DFT results

SnCo4Ti2Zr [I4/mmm] was studied in r2SCAN, where its volumetric mass density equals 7.78 g/cm³, its energy relative to competing phases equals 9 meV atom⁻¹, its E_coh equals 5.05 eV/atom and its DOS at the Fermi level equals 0.34 per eV per atom.
Within r2SCAN, Li2CsAsS4 [I-42m] is found to have a volumetric mass density of 2.87 g/cm³, an energy relative to competing phases of 49 meV atom⁻¹ and an E_coh of 3.27 eV/atom.
U3Pt4Ge4 [Immm] was studied in r2SCAN, where its volumetric mass density equals 14.10 g/cm³, its energy relative to competing phases equals 65 meV atom⁻¹, its E_coh equals 5.72 eV/atom and its DOS at the Fermi level equals 0.74 per eV per atom.
Within PBE, RhRbS2 [R-3m] is found to have a volumetric mass density of 4.89 g/cm³, an energy relative to competing phases of -31 meV atom⁻¹ and an E_coh of 3.89 eV/atom.
La2MnVO6 [C2/m] was studied in r2SCAN+U, where its volumetric mass density equals 6.39 g/cm³ and its energy relative to competing phases equals 10 meV atom⁻¹.
Within r2SCAN, Tl3Mn4F13 [I4/mmm] is found to have a volumetric mass density of 6.45 g/cm³, an energy relative to competing phases of 75 meV atom⁻¹ and an E_coh of 4.09 eV/atom.
Sr3CoON2 [P4/mmm] was studied in r2SCAN, where its volumetric mass density equals 4.78 g/cm³, its energy relative to competing phases equals 7 meV atom⁻¹ and its E_coh equals 4.55 eV/atom.
Within r2SCAN, CoNiAl6 [Pmc21] is found to have a volumetric mass density of 4.08 g/cm³, an energy relative to competing phases of 18 meV atom⁻¹, an E_coh of 4.24 eV/atom and a DOS at the Fermi level of 0.36 per eV per atom.
Within r2SCAN, PtGeS [P213] is found to have a volumetric mass density of 9.69 g/cm³, an energy relative to competing phases of 18 meV atom⁻¹ and an E_coh of 4.83 eV/atom.
GdSrH4 [P4/mmm] was studied in r2SCAN, where its volumetric mass density equals 4.86 g/cm³, its energy relative to competing phases equals 49 meV atom⁻¹, its E_coh equals 3.18 eV/atom and its DOS at the Fermi level equals 0.18 per eV per atom.
ordered Sn0.1Ge0.8Si0.1 [I-4] was studied in r2SCAN, where its volumetric mass density equals 5.13 g/cm³, its energy relative to competing phases equals 24 meV atom⁻¹ and its E_coh equals 3.87 eV/atom.
Si2O3F2 [I213] was studied in PBE, where its volumetric mass density equals 1.47 g/cm³, its energy relative to competing phases equals -3 meV atom⁻¹ and its E_coh equals 5.89 eV/atom.
Within r2SCAN, IrSbP [Pc] is found to have a volumetric mass density of 10.24 g/cm³, an energy relative to competing phases of 86 meV atom⁻¹ and an E_coh of 4.89 eV/atom.
Pt2KP [P4/nmm] was studied in r2SCAN, where its volumetric mass density equals 8.36 g/cm³, its E_coh equals 4.43 eV/atom and its DOS at the Fermi level equals 0.26 per eV per atom.
Within PBE, Sc3Ni3As2S [P-62m] is found to have a volumetric mass density of 6.05 g/cm³, an energy relative to competing phases of 117 meV atom⁻¹, an E_coh of 4.94 eV/atom and a DOS at the Fermi level of 0.47 per eV per atom.
Within PBE, NiWB [Pnma] is found to have a volumetric mass density of 13.45 g/cm³, an energy relative to competing phases of 20 meV atom⁻¹, an E_coh of 6.83 eV/atom and a DOS at the Fermi level of 0.59 per eV per atom.